| crystal | space group | functional | average distance from the Ti site to its 10 nearest neighbors [Å] |
|---|---|---|---|
| Ti3MoSi8 | P2/m | DFT (PBE) | 2.676 |